Simulation summary

An O atom (bonded to 3 Ga at 1.82 to 2.01 Å) in a-In-Ga-O (cation ratio In:Ga = 1:2) (defect-free, melt-quenched sample 5) was studied in DFT (r2SCAN) (remark: such values missed their lab check; a learned potential made the glass), where its ¹⁷O C_Q equals 4.49 MHz and its η (EFG) equals 0.52. Within optB88-vdW//rev-vdW-DF2, the reaction SiCl4* → SiCl3* + Cl* on Si-terminated PtSi(011) (axes b < a < c) precovered with 5.1 F per nm² (A = 1.58 nm²) (remark: the same calculation in rev-vdW-DF2 missed its lab check on clean surfaces' barriers; the surface itself rearranges; the layer rearranges into a higher form than its reference, and a lower one may exist) is found to have a forward barrier E_a,fwd, referenced to the adsorbed reactant of 1.88 eV, an E_a,app (from the gas-phase reactant) of 1.38 eV and a change in transition-state energy from the clean surface, with both energies relative to the gas of 1.34 eV. The Ge_C-Be_C complex in cubic C (carbon) [Fd-3m, No. 227] (charge 0, atom: C with 3 C at 1.51 to 1.53 Å and 1 Ge at 1.84 Å, 1.8 Å from the defect) was studied in r2SCAN ΔSCF (remark: such values missed their lab check; one k-point can split like atoms by about 0.3 eV), where its binding-energy shift of the C 1s photoemission peak from its position in the defect-free material equals -1.25 eV, its initial-state C 1s binding-energy shift with respect to the pristine crystal equals -1.12 eV and its core-hole screening component of the carbon 1s XPS chemical shift vs. the defect-free crystal equals -0.13 eV. Within transition-state theory with Eckart tunneling on ωB97M-V//ωB97X-D3(BJ), BCl3 + CH3CH2OH → BCl2OCH2CH3 + HCl (gas-phase protonolysis) (remark: this method missed its lab check on rates) is found to have a log₁₀ of the second-order rate constant (cm³ molecule⁻¹ s⁻¹) in the infinite-pressure limit at 100 °C of -16.7, a log₁₀ of the second-order rate constant (cm³ molecule⁻¹ s⁻¹) in the infinite-pressure limit at 200 °C of -16.3, a log₁₀ of the second-order rate constant (cm³ molecule⁻¹ s⁻¹) in the infinite-pressure limit at 300 °C of -15.9 and a log₁₀ of the second-order rate constant (cm³ molecule⁻¹ s⁻¹) in the infinite-pressure limit at 400 °C of -15.6. Within RPBE on r2SCAN+rVV10 geometries, a wurtzite-phase Al0.67Sc0.33N(0001) layer between two molybdenum (110) contacts held at the same potential (8 cation planes thick, ordered alloy with zigzag chains of the rarer cation, bcc Mo strained to fit the film, abrupt single-domain model, with 1/3 N added for each outermost cation at its top interface, at the bottom electrode) (remark: the same calculation in r2SCAN+rVV10 missed its lab check; an electrode reconstructed; includes any change in the interface's bonding) is found to have a ferroelectric modulation of the electron barrier height (polarisation away from minus towards the electrode) of -0.36 eV. A metal with a share of the trapped electrons at an O vacancy holding one H (charge -1; with two electrons trapped on metals) in amorphous-phase InGaZnO4 was studied in r2SCAN ΔSCF (remark: not checked against measurements; a learned potential made the glass; without the cell's charged background, about 0.2 eV higher per unit of positive charge; some sites may ionize in a larger cell; some sites include a lasting rearrangement of the glass; most sites are probably less stable than at charge +1), where its mean Zn 2p core-level binding-energy shift over 27 Zn sites (relative to the Zn mean in the defect-free film) equals -0.07 eV, its minimum Zn 2p core-level binding-energy shift over 27 Zn sites (relative to the Zn mean in the defect-free film) equals -0.54 eV, its Zn 2p core-level binding energy shift relative to the Zn average in the defect-free film (maximum over 27 sites where the atom is Zn) equals 0.53 eV, its average Zn 2p BE shift for the 5 sites with 2 O and 1 H nearest neighbors (vs. the Zn mean in the defect-free film) equals 0.23 eV, its mean shift in Zn 2p core-electron binding energy (ΔCEBE) across the 15 sites whose first coordination shell is 3 O, measured from the Zn average in the defect-free film equals -0.15 eV and its mean shift in Zn 2p core-electron binding energy (ΔCEBE) across the 5 sites whose first coordination shell is 4 O, measured from the Zn average in the defect-free film equals -0.29 eV. Within r2SCAN+rVV10, the etch step (*O)SiF3 + *Si-F → *O-*Si + SiF4(g), where the two that stay were already bonded before the step (SiF4 leaving, with a neighbour's F; once the site has reacted with 1 HF) on amorphous SiO2 with an areal fluorine density of 4.1 atoms/nm² (reacting Si initially has nearest neighbors F at 1.56, 1.57 and 1.57 Å and O at 1.61 Å and loses its bond to the one at 1.61 Å, 1.45 nm² cell) (remark: this method missed its lab check on desorption; one patch of a glass that a learned potential made; one site of one small amorphous model; the surface is metastable, as it has a lower form) is found to have an energy change on reaction to the separated products of 3.36 eV. Within DD-PBE0 on HSE06 geometries, the N_i-Mn_Ga complex in wurtzite gallium nitride [P6_3mc, No. 186] (charge +1, spin 2, about Cs symmetry, nucleus: Ga with 4 N at 1.94 to 1.97 Å, 3.16 Å from the atom with the most spin, mean of 2 alike) (remark: a state with opposed spins is lower; not HSE06's ground state; the isotropic part lacks core polarization) is found to have a ⁶⁹Ga isotropic hyperfine coupling of 12.3 MHz and a Ga-69 dipolar hyperfine constant A_dip (A∥ = A_iso + 2A_dip) of 0.69 MHz. polar orthorhombic (Pca21) HfO2 with La on 6.25% of the cation sites and Ta on 6.25% of the cation sites ((001) film at +2% biaxial strain, one quasi-random Hf28La2Ta2O64 cell, uniform polarization reversal with oxygen crossing the cation planes, through Pbcm) was studied in r2SCAN+rVV10 (remark: this method missed its lab check; real films switch at far lower fields), where its theoretical intrinsic coercivity from the steepest slope of the polarization-reversal path, forward equals 16.6 MV/cm and its homogeneous-switching coercive field from the path's steepest slope, backward equals 16.5 MV/cm. The Vac_N-Hf_Al complex in wurtzite aluminum nitride [P6_3mc, No. 186] (charge 0, spin 1, about Cs symmetry, nucleus: Al with 4 N at 1.87 to 1.90 Å, 5.31 Å from the atom with the most spin, mean of 2 alike) was studied in PBEsol on HSE06 geometries, where its ²⁷Al quadrupolar coupling constant equals 1.85 MHz and its net unpaired spin inside the atomic Voronoi polyhedron equals 0.010 electrons. Li on Mg's site next to a vacancy of Mg in MgO [Fm-3m] (charge 0, spin 1/2, about C2v symmetry) was studied in DD-PBE0 on HSE06 geometries, where its spin population summed over all Li atoms equals 0.01 electrons, its spin population summed over all Mg atoms equals -0.01 electrons and its spin population summed over all O atoms equals 1.00 electrons. The reaction GaMe3 → GaMe2* + Me* (dissociative adsorption) on bare monoclinic ZrO2(-111) (1.33 nm² cell) was studied in r2SCAN+rVV10 (remark: the saddle may be that of another motion; charges from the smooth valence density), where its Bader charge summed over the atoms from the gas phase, transition state equals 0.12 e. Within harmonic transition-state theory on RPBE//rev-vdW-DF2, the reaction Rh(CH2CHCH2)(CO)2* → Rh(CH2CHCH2)(CO)* + CO* on Si-terminated MnP-type RhSi(011) (axes b < a < c) precovered with 3.8 N(CH3)2 per nm² (1.58 nm² cell) (remark: may be too fast, as any rise to the separated fragments isn't counted) is found to have a log10(reaction probability per collision from the gas) at 300 °C, site blocking by the layer ignored of -23.2. hydrolysis of Si-O in Si(OH)3-OGe(OH)3 by H2O with NH3 assistance, in water, cluster model of the SiGe oxide (3 extra explicit H2O, [etchant] = 1 M, associative pathway) was studied in PBE0-D3(BJ)/SMD//B3LYP-D4 (remark: this method missed its lab check), where its reactant-complex free energy at 25 °C, referenced to the free reactants equals -10.6 kJ/mol, its ΔG‡(TS1) vs. separated reactants (Si–O formation + H transfer, 25 °C) equals 46.5 kJ/mol, its ΔG_IM relative to the sum of the isolated reactants (adduct intermediate, T = 25 °C) equals 27.5 kJ/mol, its G(TS2) − G(separated reactants) for the Si–O bond-breaking step at 25 °C equals 52.3 kJ/mol and its Gibbs free energy of the product complex relative to the separated reactants at 25 °C equals 4.8 kJ/mol. An O atom (bonded to 3 In and 1 Zn; 3.04 Å from the defect) at an O vacancy holding one H (charge +1; as H on metal; the missing O was bonded to 4 In and 1 Zn; nearest metals Zn at 2.1 Å, In at 2.3 Å, In at 2.3 Å, In at 2.5 Å and In at 2.7 Å) in a-In-Zn-O (cation ratio In:Zn = 2:1) was studied in LAK on r2SCAN geometries (remark: such values missed their lab check; a learned potential made the glass; the sign means little, as η is near 1), where its ¹⁷O C_Q equals -0.51 MHz. Within r2SCAN+rVV10, a shorted capacitor of tetragonal (P4mm) PbZr0.5Ti0.5O3 (001) between Co-ended CoAl(001) electrodes (17 cation planes thick, ending in (Zr,Ti)O2, ordered alloy, CsCl-type CoAl strained to fit the film, abrupt single-domain model, planes counted from the interface that the polarization points away from) (remark: not checked against measurements) is found to have an out-of-plane component of the cation–anion relative polar displacement for cation layer 7 of 0.32 angstrom, an out-of-plane component of the cation–anion relative polar displacement for cation layer 8 of 0.42 angstrom, an out-of-plane component of the cation–anion relative polar displacement for cation layer 9 of 0.32 angstrom, an out-of-plane component of the cation–anion relative polar displacement for cation layer 10 of 0.42 angstrom, an out-of-plane component of the cation–anion relative polar displacement for cation layer 11 of 0.32 angstrom and an out-of-plane component of the cation–anion relative polar displacement for cation layer 12 of 0.42 angstrom. Within HISS, F on O's site in amorphous In-Ga-Zn oxide (In:Ga:Zn = 3:1:1) (at an O site originally bonded to In at 2.06 Å, In at 2.06 Å, In at 2.17 Å, Fermi level at the conduction band minimum, against ½F2 and ½O2) (remark: a learned potential made the glass; not checked against measurements; one site in one model; it settled at another place or with other bonds; includes a lasting rearrangement of the glass) is found to have a defect formation energy, q = +1 of -1.63 eV. the carbon atom adsorbed on the Al/Ru termination of RuAl(110) (carbon coverage of 1.3 nm⁻², most stable position) was studied in RPBE on rescaled rev-vdW-DF2 geometries (remark: the same calculation in rev-vdW-DF2 missed its lab check on pure metals), where its C adsorption energy relative to gas-phase CH4 − 2 H2 (negative = exothermic) equals 1.51 eV. Within HSE06-D3//r2SCAN+rVV10, NMe3 adsorbed on bare monoclinic HfO2(-111) (coverage 0.76 per nm², intact) is found to have an energy of adsorption, negative when adsorption is favorable of -1.52 eV. Within rev-vdW-DF2, CHCNH on Co/Si-terminated CoSi2(110) is found to have a N-H bond length of the adsorbed species of 1.03 angstrom. Within binary-encounter-Bethe (BEB) theory on G0W0 levels//ωB97X-D3(BJ), gaseous Si(SH)3 (name: tris(sulfanyl)silicon) (remark: not checked against measurements) is found to have a peak position of the electron-impact ionization cross section of 58 eV. cyclo[CCCH2CHCHCHCHCH]_ads → cyclo[CCCH2CHCCHCHCH]_ads + H_ads at the rhodium (100) surface was studied in optB88-vdW//rev-vdW-DF2 (remark: the same calculation in rev-vdW-DF2 missed its lab check), where its forward barrier E_a,fwd, referenced to the adsorbed reactant equals 0.61 eV. Within PBEsol at r2SCAN's lattice, C on As's site next to Sn on Ga's site in zinc-blende GaAs [F-43m] (charge 0, C3v symmetry, local vibrational mode: the highest of 2, 2-fold degenerate) is found to have a harmonic wavenumber for a supercell of 64 lattice sites with single-k-point sampling of 558 1/cm. Within DFT (r2SCAN), an O atom (bonded to 4 In; 2.91 Å from the defect) at an O vacancy holding one H (charge +1; as H on metal; the missing O was bonded to 3 In; nearest metals In at 1.9 Å, In at 2.0 Å, In at 2.1 Å, In at 3.6 Å and In at 3.7 Å) in a-In-Zn-O (cation ratio In:Zn = 5:1) (remark: not checked against measurements; a learned potential made the glass; without the cell's charged background, about 0.2 eV higher per unit of positive charge; with the core hole its sign may differ) is found to have an O 1s BE shift (initial state only) vs. mean O BE of the defect-free film of -0.20 eV and an O 1s binding energy shift in the initial-state approximation, relative to the same atom without the defect of 0.11 eV. gaseous TeH(NEt2) (name: (diethylamido)hydridotellurium) was studied in B2GP-PLYP-D3(BJ)//ωB97X-D3(BJ) (remark: not checked against measurements), where its ionization energy without geometry relaxation equals 8.16 eV, its adiabatic electron affinity (anion is a weakly bound complex of fragments) equals 0.63 eV and its vertical electron detachment energy of the weakly bound anionic fragment complex equals 2.27 eV. A free-standing 3.05 nm thick (10-10) film of TaN [P-6m2] (24 atomic layers, unlike faces with the top one Ta-terminated, 300 K, current along [1-210]) was studied in DFT (r2SCAN) (remark: not checked against measurements), where its ballistic conductance per unit width at E − E_F = -0.2 eV equals 13.0 G₀/nm, its ballistic conductance per unit width at E − E_F = -0.1 eV equals 11.2 G₀/nm, its ballistic conductance per unit width at E − E_F = +0.1 eV equals 8.87 G₀/nm and its ballistic conductance per unit width at E − E_F = +0.2 eV equals 7.27 G₀/nm. the reactant complex of the gas-phase ligand exchange Ti(CH3)Cl3 + Al(N(CH3)2)3 → Ti(N(CH3)2)(CH3)Cl2 + Al(N(CH3)2)2Cl (S = 0) was studied in PBE0-D3(BJ)//ωB97X-D3(BJ) (remark: not checked against measurements), where its enthalpy minus the summed enthalpies of the isolated reactants, all at 298 K equals -84.2 kJ/mol. Within r2SCAN+rVV10, HfCp(NMe2)3 adsorbed on hydroxylated wurtzite ZnO(0001), with 5.6 bridging OH per nm² (coverage 0.92 per nm², intact) (remark: not checked against measurements; partly dissociated, with a bond stretched by over 18%; the slab has an unscreened polarization field; a bond of the surface opens) is found to have an energy of adsorption, negative when adsorption is favorable of -2.43 eV. Within r2SCAN on r2SCAN+rVV10 geometries, intact adsorbed acetic acid on pristine am-Al2O3 surface (areal coverage of 0.90 per square nanometer) (remark: one small patch, and a learned potential made the glass; at best metastable, as a reacted form is lower) is found to have an adsorbate-induced vacuum level shift relative to the adsorbate-free surface of -0.86 eV. An O atom (neighbours Ga at 1.87 Å (which has 4 O), Ga at 1.94 Å (6 O), Ga at 1.94 Å (3 O); 2.71 Å from the defect) at interstitial H (charge -1; as H on metal; nearest metals Ga at 1.5 Å, Ga at 2.6 Å, Ga at 3.4 Å, Ga at 3.4 Å and Ga at 3.5 Å) in amorphous-phase Ga2O3 was studied in HSE06 on r2SCAN geometries (remark: such values missed their lab check; a learned potential made the glass; usually not the lowest form at this charge), where its ¹⁷O C_Q equals 6.61 MHz and its η (EFG) equals 0.36. a single Ta atom on a free-standing 1H-MoS2 sheet one layer thick, with one S vacancy on its upper face, stretched 4% biaxially (adsorbed from above, 80-atom sheet supercell) was studied in HSE06+rVV10 on r2SCAN+rVV10 geometries, where its HOMO energy relative to the vacuum level on the atom's side equals -5.90 eV and its LUMO energy referenced to vacuum at the atom-bearing face equals -4.86 eV. S at the coincidence interface of Mo(110) with N-terminated WC-type TaN(0001) (most stable site, one solute atom per 1.05 nm², matched at 15:14 surface cells, rotated by 0.4°, TaN strained by 1.4% and -0.7%) was studied in DFT (r2SCAN) (remark: an idealized interface, with no sites tried inside the TaN), where its nearest Mo neighbor distance of the S solute equals 2.35 angstrom, its nearest N neighbor distance of the S solute equals 2.66 angstrom, its net Bader charge of the S solute equals -0.97 e and its Voronoi atomic volume of segregated S equals 14.6 Å^3.